Compound	Case	Functional	Remark	Result
adsorbate-free Ta (110) facet	C atom (in C5H12AlO; bonded to 3 H and C) of reacted AlMe2(OiPr) (split into C5H12AlO (on Ta) and H (on Ta)), coverage = 0.81/nm2	r2SCAN+rVV10	other products may be lower	d(C–H) 1.09 Å; carbon–carbon bond length 1.51 Å; z − z(top heavy atom of the adsorbate-free surface) 3.9 Å
pristine C54 TiSi$_{2}$(001)	C atom (bonded to H, N and 2 C; one of 2 alike) of intact adsorbed SiH3(NiPr2), coverage = 0.64/nm2	r2SCAN+rVV10	the thin slab distorts; the surface is metastable, as it has a lower form; a bond of the surface opens	d(C–H) 1.10 Å; d(C–N) 1.48 Å; carbon–carbon bond length 1.53 Å; z − z(top heavy atom of the adsorbate-free surface) 4.4 Å
hydroxylated (-111) face of monoclinic-phase HfO$_{2}$ bearing 2.3 terminal and 2.3 bridging OH groups per square nanometer	C atom (bonded to 3 H and Si) of intact adsorbed SiMeCl3, coverage = 0.76/nm2	r2SCAN+rVV10	at best metastable, as a reacted form is lower	d(C–H) 1.09 Å; d(C–Si) 1.85 Å; z − z(top heavy atom of the adsorbate-free surface) 3.2 Å
adsorbate-free Mo (110) facet	C atom (bonded to H and 2 C, and to Mo of the surface; C-C 1.48 to 1.50 Å, C-surface Mo 2.15 Å) of intact adsorbed Mo(C6H6)2, coverage = 0.89/nm2	r2SCAN+rVV10	partly dissociated, with a bond stretched by over 18%	d(C–H) 1.09 Å; z − z(top heavy atom of the adsorbate-free surface) 2.2 Å